DFT results

| Compound | System | Theory | Remark | Classical capture barrier from the configuration-coordinate curves (hole capture at charge -2) [eV] |
|---|---|---|---|---|
| monoclinic HfO2 | Cu_Hf, M_tot = 2 μ_B at q = -1, M_tot = 1 μ_B at q = -2, metastable state at q = -2 | r2SCAN | the spin is unsure; the host also self-traps holes; from an extrapolated curve; such barriers missed their lab check, and real ones can be far lower | 0.19 |